Simulation summary

formula	space group	case	method	remark	surface energy [J/m²]
Ti3CN2	Cmcm	(010) surface, 12.7 Å film	DFT (LDA)	doubtful: it includes the strain energy of another functional's geometry	1.98